[AM05] rhombohedral ZnLaAsN(11-20) surface in R3m, #160, 4.0 Å thick (remark: doubtful: it includes the strain energy of another functional's geometry): specific surface energy = 0.82 J m-2